Simulation summary

## Bi2Sb2SeTe5 in C2/m, Mn dopant on a Bi site (MnBi), 1 of 6 replaced
PBEsol+SOC results
total magnetization of the cell: 4.047 Bohr magnetons
maximum local spin moment: 3.939 Bohr magnetons
magnitude of the largest atomic orbital magnetic moment: 0.044 Bohr magnetons

## MgCdSe2 in P-4m2, Bi substituting for Se, 1 in 16
WC results
total magnetization of the cell: 1 Bohr magnetons
maximum local spin moment: 0.452 Bohr magnetons

## LiSc2RuO6 in P2_1/c, neutral vacancy on the Ru sublattice (VRu), 40-atom simulation cell
r²SCAN+D3(BJ) results
remark: not the ground state
total magnetization of the cell: 4 Bohr magnetons
maximum local spin moment: 1.196 Bohr magnetons

## MgTl2SnS4 in I-42m, Bi substituting for Sn, 1 in 4
r²SCAN results
total magnetization of the cell: 1 Bohr magnetons
maximum local spin moment: 0.176 Bohr magnetons

## Cd3Hg2Se4Te in P1, Cu dopant on a Hg site (CuHg) (next to 2 Se and 2 Te), 1 of 6 replaced
MS-PBEl results
remark: doubtful
total magnetization of the cell: 0.462 Bohr magnetons
maximum local spin moment: 0.108 Bohr magnetons

## CoO8Cl2, Br dopant on a Cl site (BrCl) in a sheet, 1 of 6 replaced
MS1 results
total magnetization of the cell: 9 Bohr magnetons
maximum local spin moment: 2.722 Bohr magnetons

## Mg25Mn2Se27 in Imm2, dopants close together
PBEsol results
total magnetization of the cell: 10 Bohr magnetons
maximum local spin moment: 4.271 Bohr magnetons
E(pair) − E(isolated defects): 0.028 eV

## Rb2KMnF6 in I4/m, neutral vacancy on the F sublattice (VF) (6-fold site), 30-atom simulation cell
r²SCAN results
total magnetization of the cell: 13 Bohr magnetons
maximum local spin moment: 3.973 Bohr magnetons

## ScBiO4 in Cmmm, Cd dopant on a Sc site (CdSc), 1 of 4 replaced
r²SCAN results
total magnetization of the cell: 0.997 Bohr magnetons
maximum local spin moment: 0.136 Bohr magnetons

## ordered Cs0.6Li0.4Br in Imm2, neutral vacancy on the Br sublattice (VBr) (3-fold site), 30-atom simulation cell
r²SCAN+D4 results
total magnetization of the cell: 1 Bohr magnetons
maximum local spin moment: 0.054 Bohr magnetons

## Ba2ZrTiN4 in P4mm, neutral antisite Zr on the Ba sublattice (ZrBa) (14-fold site), 32-atom simulation cell
HSE06 results
remark: doubtful
total magnetization of the cell: 0.250 Bohr magnetons
maximum local spin moment: 0.054 Bohr magnetons

## Cd5ZnS3Se3 in R3, Sb dopant on a Se site (SbSe) (site 3 of 3), 1 of 12 replaced
r²SCAN+D3(BJ)-ATM results
total magnetization of the cell: 1 Bohr magnetons
maximum local spin moment: 0.271 Bohr magnetons

## gamma-Li3PS4, Cl dopant on a S site (ClS) (site 1 of 3), 1 of 16 replaced
PBEsol+D3(BJ) results
total magnetization of the cell: 1 Bohr magnetons
maximum local spin moment: 0.222 Bohr magnetons

## In4Ga2P3As3 in P-4m2, neutral antisite In on the As sublattice (InAs) (next to 4 Ga), 24-atom simulation cell
MS1 results
remark: doubtful
total magnetization of the cell: 0.222 Bohr magnetons
maximum local spin moment: 0.036 Bohr magnetons

## beta-Al2TiO5 in Cmcm, Mo dopant on a Ti site (MoTi), 1 of 6 replaced
PBEsol+SOC results
total magnetization of the cell: 1.996 Bohr magnetons
maximum local spin moment: 1.507 Bohr magnetons
magnitude of the largest atomic orbital magnetic moment: 0.061 Bohr magnetons

## Ba2SrCaTe4 in P2/m, As dopant on a Te site (AsTe) (next to 3 Ba, 2 Ca and 1 Sr), As doping level: 12.5%
WC results
total magnetization of the cell: 0.907 Bohr magnetons
maximum local spin moment: 0.206 Bohr magnetons

## scheelite-type SrMoO4, Sn dopant on a Mo site (SnMo), 1 of 4 replaced
r²SCAN results
total magnetization of the cell: 1.999 Bohr magnetons
maximum local spin moment: 0.688 Bohr magnetons

## 1T-HfS2 in P-3m1, Ir dopant on a Hf site (IrHf), 1 of 9 replaced
r²SCAN+rVV10 results
total magnetization of the cell: 1 Bohr magnetons
maximum local spin moment: 0.334 Bohr magnetons

## hexagonal YGaO3 in P63cm, C substituting for Ga, 1 in 6
r²SCAN+rVV10 results
remark: doubtful
total magnetization of the cell: 0.062 Bohr magnetons
maximum local spin moment: 0.004 Bohr magnetons

## MgHgZn2Te4 in I-4, Ga substituting for Zn (site 1 of 2), 1 in 8
LDA results
remark: doubtful
total magnetization of the cell: 0.037 Bohr magnetons
maximum local spin moment: 0.006 Bohr magnetons

## SrBi2ZrO6 in R3, Ge substituting for Bi (site 2 of 2), 1 in 8
N12 results
total magnetization of the cell: 1 Bohr magnetons
maximum local spin moment: 0.277 Bohr magnetons

## Mn2Cr3AlS8 in R-3m, neutral vacancy on the S sublattice (VS) (next to 1 Al, 2 Cr and 1 Mn), 28-atom simulation cell
vdW-DF-cx results
remark: doubtful: the moment doesn't fit the electron count, so bands are partly filled on this k-mesh
total magnetization of the cell: 1.565 Bohr magnetons
maximum local spin moment: 4.671 Bohr magnetons

## In3GaAl4N8 in Cm, neutral vacancy on the Al sublattice (VAl) (site 3 of 4), 32-atom simulation cell
PBEsol results
remark: doubtful: the cell isn't fully relaxed
total magnetization of the cell: 2.438 Bohr magnetons
maximum local spin moment: 0.505 Bohr magnetons

## TaVO5 in Pnma, Ru dopant on a Ta site (Ru_Ta), 1 of 4 replaced
TASK results
total magnetization of the cell: 3 Bohr magnetons
maximum local spin moment: 1.970 Bohr magnetons

## Ni2SiO4 in Fd-3m, C dopant on an O site (CO), C doping level: 3.12%
LDA results
remark: doubtful: the moment doesn't fit the electron count, so bands are partly filled on this k-mesh
total magnetization of the cell: 28.47 Bohr magnetons
maximum local spin moment: 1.536 Bohr magnetons

## Ag2Te3Mo3O16 in C2, neutral vacancy on the O sublattice (VO) (site 6 of 8), 24-atom simulation cell
r²SCAN results
total magnetization of the cell: 2 Bohr magnetons

## ordered Ge2.5Si2.5C in P3m1, neutral vacancy on the Si sublattice (VSi) (next to 3 C and 1 Ge), 36-atom simulation cell
WC results
remark: doubtful: the moment doesn't fit the electron count, so bands are partly filled on this k-mesh
total magnetization of the cell: 1.25 Bohr magnetons
maximum local spin moment: 0.199 Bohr magnetons

## 2H-WS2 in P6_3/mmc, Co dopant on a W site (CoW), 1 of 8 replaced
HSE06+D3(BJ) results
remark: doubtful
total magnetization of the cell: 3 Bohr magnetons

## W3MoS7Se in Pm, neutral interstitial W (W_i), 24-atom simulation cell
HSE06 results
remark: doubtful
total magnetization of the cell: 0.000 Bohr magnetons
maximum local spin moment: 0.000 Bohr magnetons

## K2InBiBr6 in R3, Ti dopant on a Bi site (TiBi), 1 of 4 replaced
r²SCAN results
total magnetization of the cell: 1 Bohr magnetons
maximum local spin moment: 0.935 Bohr magnetons

## LiBa2CuP2 in P-6m2, Zn dopant on a Li site (ZnLi), 1 of 4 replaced
PBEsol+D3(BJ) results
remark: doubtful
total magnetization of the cell: 0.000 Bohr magnetons
maximum local spin moment: 0.000 Bohr magnetons

## Sc3MoO6 in R-3, La dopant on a Sc site (LaSc), 1 of 12 replaced
PBEsol results
total magnetization of the cell: 12 Bohr magnetons
maximum local spin moment: 1.712 Bohr magnetons